Calculated properties

BaPt2Zn3 (space group No. 63); DFT-r2SCAN; ħω_p (intraband, unscreened): 3.30 eV; minimum unscreened ħω_p over polarizations: 2.76 eV; lowest-energy plasmon: 10.90 eV; −ε′/ε″ (633 nm): 0.32; percentage of solar radiation absorbed by an opaque slab: 40 %; daylight transmittance of a 10 nm film: 31 %
ScRhIrSn (space group No. 119); DFT-r2SCAN; 3d-projected electron count per Sc site in the occupied bands: 1.9; mean energy of the filled scandium 3d states measured from the Fermi level: -2.90 eV; 4d-projected electron count per Rh site in the occupied bands: 8.5; mean energy of the filled rhodium 4d states measured from the Fermi level: -2.78 eV; 5d-projected electron count per Ir site in the occupied bands: 8.2; mean energy of the filled iridium 5d states measured from the Fermi level: -2.99 eV